With HSE06, we obtain for an As vacancy near the As-terminated GaAs(001)/Al2O3 interface (6.5 Å into the GaAs from interface 1, the upper As-terminated (001) face of GaAs against Al2O3, at a site bonded to 4 Ga) (remark: one site in one model; one charge is only metastable; this method missed its lab check) an E_t − E_v (+2/+1), a-Al2O3 of 3.57 eV and a separation between the amorphous Al2O3 conduction-band edge and the +2/+1 trap level, E_C − E_t of 1.87 eV. Calculations on oxygen-vacancy–chlorine complex near the interface of an amorphous Al2O3 film on amorphous SiO2 (1.2 angstroms inside the Al2O3 (amorphous) from interface 1) with HSE06 (remark: one site in one model; a metastable level; includes a wider rearrangement of the stack; this method missed its lab check) yield an E_t − E_v (0/-1), a-Al2O3 of 4.38 eV. With HSE06, we obtain for O_i near the a-Al2O3/a-InGa3Zn2O8 interface (distance to interface 1 = 3.6 Å, in a-Al2O3, local coordination 1 Al + 1 O at q = +1, 4 Al at q = -2) (remark: one site in one model; this method missed its lab check) an E_t − E_v (0/-2), a-Al2O3 of 1.84 eV and a separation between the amorphous Al2O3 conduction-band edge and the 0/-2 trap level, E_C − E_t of 3.60 eV.